{"formula": "Y4O", "sg": "Pm-3m", "case": "chlorine on the oxygen site (Cl(O)), site fraction 1/8", "xc": "optPBE-vdW", "DOS near EF (about ±0.4 eV) [states/eV per atom]": 1.204}
{"formula": "Re3SnS4Te4", "sg": "R3m", "case": "neutral tin antisite on the tellurium site (Sn(Te)) (next to 2 Re and 1 Sn), supercell size: 24 atoms, reference: pure elements", "xc": "r²SCAN+SOC", "remark": "doubtful: it includes the strain energy of another functional's geometry", "E_f [eV]": 0.93}
{"formula": "(010) Sr3Pd2Sn3 surface", "sg": "C2/m", "case": "9.3 Å thick film", "xc": "DFT-PBEsol", "E_surf [J m⁻²]": 0.99}
{"formula": "ThRhSb", "sg": "F-43m", "case": "selenium on the antimony site (Se(Sb)), site fraction 1/8", "xc": "DFT (r2SCAN)", "ΔE_sub [eV]": 0.23}
{"formula": "BaNb7O9", "sg": "P4/mmm", "xc": "v2-sregTM", "DOS near EF (about ±0.4 eV) [states/eV per atom]": 0.280}
{"formula": "L12 PdCu3", "sg": "Pm-3m", "case": "Ta substituting for Cu, 1 in 24", "xc": "DFT-PBEsol", "DOS near EF (about ±0.4 eV) [states/eV per atom]": 0.316}
{"formula": "(110) Rb2TeSe2 surface", "sg": "Cmc2_1", "case": "12.7 Å thick film", "xc": "hybrid DFT (HSE06)", "calculated smallest direct gap [eV]": 1.965}
{"formula": "MnPd4Cu2Ni2", "sg": "Imm2", "xc": "MACE-MPA-0 (machine-learned potential)", "isotropic aggregate VS [km s⁻¹]": 2.510, "Debye temperature from elastic wave velocities [K]": 350.8}
{"formula": "PbAt2", "sg": "P6_3mc", "case": "ultrathin sheet, 1-layer-thick film", "xc": "SCAN", "E_vac − E_CBM [eV]": 3.85}
{"formula": "PtCo2Cu2Al5", "sg": "C2/m", "xc": "DFT-PBEsol", "calculated band gap [eV]": 0.00}
{"formula": "CaAs2", "sg": "P21/m", "case": "(010) surface, 7.5 Å film", "xc": "BLYP+D3(BJ)", "work function Φ [eV]": 3.47}
{"formula": "AuSn3Sb", "sg": "P21/c", "case": "(010) surface, 4.5 Å film", "xc": "DFT (r2SCAN)", "remark": "doubtful", "DOS near EF (about ±0.2 eV) [states/eV per atom]": 0.297}
{"formula": "SrH4N2", "sg": "Fddd", "case": "lutetium on the strontium site (Lu(Sr)), site fraction 1/4", "xc": "DFT (r2SCAN)", "a [Å]": 7.457, "cell length b [Å]": 7.579, "c [Å]": 11.20, "⟨d⟩ from the doped site to its 14 NNs [Å]": 2.606, "volumetric strain based on volume per atom [%]": -3.727}
{"formula": "(100) TiGeO4 surface", "sg": "C2/m", "case": "14.0 Å thick film", "xc": "rigid-ion Morse (force field)", "E_surf [J m⁻²]": 1.39}
{"formula": "(11-20) Ti2AlC surface", "sg": "R3m", "case": "7.6 Å thick film", "xc": "PET-OMat-S (machine-learned potential)", "E_surf [J m⁻²]": 2.27}
{"formula": "Ti3Mo2", "sg": "R-3m", "xc": "DFT (r2SCAN)", "DOS near EF (about ±0.2 eV) [states/eV per atom]": 1.178}
{"formula": "high-pressure clinoenstatite (MgSiO3)", "sg": "C2/c", "case": "Fe substituting for Si, 12.5% Fe", "xc": "r²SCAN+rVV10", "total spin moment per cell [μB]": 4, "max. atomic spin moment ms [μB]": 3.038}
{"formula": "(100) Sr2Fe2OSe2F2 surface", "sg": "I4/mmm", "case": "8.0 Å thick film", "xc": "hybrid DFT (HSE06)", "remark": "doubtful: the run may have ended in a false, metastable or unconverged electronic or spin state", "work function Φ [eV]": 3.54}
{"formula": "HgIn2S4", "sg": "Fd-3m", "case": "neutral S-on-Hg antisite, 28-atom cell", "xc": "M05-2X", "calculated largest gap near EF [eV]": 3.280, "calculated energy gap between occupied and unoccupied states [eV]": 3.280, "measured": "undoped HgIn2S4 (spinel, Fd-3m): band gap = 2.0 eV"}
{"formula": "high-temperature Ru2Ge3", "case": "titanium on the ruthenium site (Ti(Ru)) (site 1 of 3), site fraction 1/16", "xc": "DFT-PBEsol", "calculated energy gap between occupied and unoccupied states [eV]": 0.000}
{"formula": "Pt5Ni4Cu", "sg": "P4/mmm", "case": "(110) surface, 5.7 Å film", "xc": "DFT (LDA)", "DOS near EF (about ±0.2 eV) [states/eV per atom]": 1.810, "spin polarization near EF [%]": -39.26, "max. atomic spin moment ms [μB]": 0.754}
{"formula": "(110) Sc2RuCo surface", "sg": "P4/mmm", "case": "8.8 Å thick film", "xc": "HISS", "calculated band gap [eV]": 0.00}
{"formula": "Sr3PdCu", "case": "(010) film, about 8 Å thick (on the ordered crystal's own axes)", "xc": "DFT-PBEsol", "DOS near EF (about ±0.2 eV) [states/eV per atom]": 0.657}
{"formula": "BeZnSe2", "case": "(010)-cut slab, thickness ≈ 8 Å, indexed as {110} in the underlying cubic cell", "xc": "HSE12s", "E_vac − E_VBM [eV]": 6.31}
{"formula": "Ni8N", "sg": "Fm-3m", "xc": "MACE-MPA-0 (machine-learned potential)", "lowest q = 0 optical phonon frequency ν_opt (minus sign if imaginary) [cm-1]": 111.0}
{"formula": "IrRhZn4Si2", "sg": "P-6m2", "case": "(11-20) surface, 10.1 Å film", "xc": "hybrid DFT (HSE06)", "DOS near EF (about ±0.2 eV) [states/eV per atom]": 0.229}
{"formula": "ScHf2Zr3N6", "sg": "C2/m", "xc": "vdW-DF-cx", "DOS near EF (about ±0.4 eV) [states/eV per atom]": 0.279}
{"formula": "Zr5Co2Ga", "sg": "I4/mcm", "case": "zinc on the gallium site (Zn(Ga)), site fraction 1/4", "xc": "DFT (LDA)", "remark": "doubtful: it includes the strain energy of another functional's geometry", "ΔE_sub [eV]": 0.89}
{"formula": "BeZn17Te18", "sg": "R3m", "xc": "hybrid DFT (HSE06)", "a [Å]": 12.95, "c [Å]": 21.29}
{"formula": "W4C3", "sg": "R-3m", "case": "neutral interstitial carbon (C(i)), C-rich limit, 28-atom supercell", "xc": "rev-vdW-DF2", "remark": "doubtful: it includes the strain energy of another functional's geometry", "E_f [eV]": 0.05}
{"formula": "(001) KCuS surface", "sg": "Pnma", "case": "12.4 Å thick film", "xc": "hybrid DFT (HSE06)", "E_surf [J m⁻²]": 0.36}
{"formula": "(101) Ru4CoAl5 surface", "sg": "P4/mmm", "case": "11.6 Å thick film", "xc": "DFT (r2SCAN)", "E_surf [J m⁻²]": 2.77}